With PBEsol, we obtain for monoclinic BiScSb2Se2Te4 (space group Pm) (remark: doubtful: it includes the strain energy of another functional's geometry) a mixing energy relative to BiSb3Se2Te4 and BiSc3Se2Te4 in the P1 structure of -13.39 meV per atom.